Compound & Space group & Functional & Result \\
\hline
Co4PdS5 & I-4 & DFT-PBEsol & crystallographic density D$_{x}$ 5.73 g/cm³; formation energy with respect to competing phases 137 meV atom⁻¹; density of states at the Fermi level 0.85 per eV per atom \\
CaY2Po4 & P2/m & r2SCAN+rVV10 & crystallographic density D$_{x}$ 6.87 g/cm³; formation energy with respect to competing phases 14 meV atom⁻¹; cohesive energy 4.37 eV atom⁻¹ \\
triclinic SiSeF8 & P-1 & r2SCAN+rVV10 & crystallographic density D$_{x}$ 2.90 g/cm³; formation energy with respect to competing phases 14 meV atom⁻¹; cohesive energy 4.07 eV atom⁻¹ \\
monoclinic RuNb$_{2}$O$_{5}$ & P2$_{1}$/m, monoclinic & DFT-r2SCAN & crystallographic density D$_{x}$ 5.43 g/cm³; cohesive energy 6.59 eV atom⁻¹; density of states at the Fermi level 0.184 per eV per atom \\
triclinic GdLuY$_{2}$RuBr$_{5}$ & P1, triclinic & DFT-r2SCAN & crystallographic density D$_{x}$ 5.67 g/cm³; formation energy with respect to competing phases 30 meV atom⁻¹; cohesive energy 4.53 eV atom⁻¹ \\
orthorhombic Cu$_{2}$Be$_{2}$O$_{5}$ & P222$_{1}$, orthorhombic & DFT-r2SCAN & crystallographic density D$_{x}$ 4.49 g/cm³; formation energy with respect to competing phases 119 meV atom⁻¹; cohesive energy 4.84 eV atom⁻¹; density of states at the Fermi level 0.03 per eV per atom \\
orthorhombic Ga$_{2}$RuO$_{6}$ & Pnnm, orthorhombic & DFT-r2SCAN & crystallographic density D$_{x}$ 5.17 g/cm³; formation energy with respect to competing phases 139 meV atom⁻¹; cohesive energy 4.65 eV atom⁻¹ \\
rhombohedral ordered In$_{0.5}$Ga$_{0.5}$Se$_{0.5}$S$_{0.5}$ & R3m, rhombohedral & r2SCAN+rVV10 & crystallographic density D$_{x}$ 4.84 g/cm³; formation energy with respect to competing phases 40 meV atom⁻¹; cohesive energy 3.54 eV atom⁻¹ \\
cubic KNbF$_{6}$ & Fm-3m, cubic & DFT-r2SCAN & crystallographic density D$_{x}$ 2.17 g/cm³; formation energy with respect to competing phases 13 meV atom⁻¹; cohesive energy 4.96 eV atom⁻¹ \\
ZrY$_2$GeSe$_6$ & P2/c, #13 & r2SCAN+rVV10 & crystallographic density D$_{x}$ 4.93 g/cm³; formation energy with respect to competing phases 25 meV atom⁻¹; cohesive energy 5.08 eV atom⁻¹ \\
orthorhombic Mn$_{2}$TeCl$_{2}$ & Ibam, orthorhombic & r2SCAN+rVV10 & crystallographic density D$_{x}$ 3.69 g/cm³; formation energy with respect to competing phases 91 meV atom⁻¹; cohesive energy 3.54 eV atom⁻¹ \\
triclinic Na$_{4}$WO$_{5}$ & P-1, triclinic & DFT-r2SCAN & crystallographic density D$_{x}$ 4.99 g/cm³ \\